At the r²SCAN shifted to the HSE06 gap level, Cu2VO3(AsO4) [Cm, #8] shows a refractive index at 589 nm (at 19° from a) of 1.89, a refractive index at 589 nm (at 41° from c) of 2.11 and a refractive index at 589 nm (along b) of 2.15.
According to r²SCAN shifted to the HSE06 gap, Na3Mn2USe6 [C2/m, #12] has a refractive index at 589 nm (at 32° from a) of 2.51, a refractive index at 589 nm (at 13° from c) of 2.50 and a refractive index at 589 nm (along b) of 2.74.
According to r²SCAN shifted to the HSE06 gap, LuOsH5 [Cmcm, #63] has a refractive index at 589 nm (along a) of 2.77, a refractive index at 589 nm (along b) of 2.79 and a refractive index at 589 nm (along c) of 3.25.
According to r²SCAN+rVV10 shifted to the HSE06 gap, Tb4OsCl4 [C2/c] has a refractive index at 589 nm (along b) of 3.17, a refractive index at 589 nm (nearly perpendicular to the bc plane) of 3.24 and a refractive index at 589 nm (at 7° from c) of 4.05.
According to r²SCAN shifted to the HSE06 gap+SOC, Na2TlSbCl6 [R3, #146] has a refractive index at 589 nm (across c) of 2.02 and a refractive index at 589 nm (along c) of 2.00.
At the r²SCAN shifted to the HSE06 gap level, NaYZn2F8 [I422, #97] shows a refractive index at 589 nm (across c) of 1.49 and a refractive index at 589 nm (along c) of 1.50.
At the r²SCAN+U shifted to the HSE06 gap level, V3O4F2 [Pmn21, #31] shows a refractive index at 589 nm (along a) of 3.12, a refractive index at 589 nm (along b) of 3.15 and a refractive index at 589 nm (along c) of 2.31.
According to r²SCAN+rVV10 shifted to the HSE06 gap, Ag2CdBr2Cl2 [Pmn21, #31] has a refractive index at 589 nm (along a) of 1.95, a refractive index at 589 nm (along b) of 1.96 and a refractive index at 589 nm (along c) of 2.04.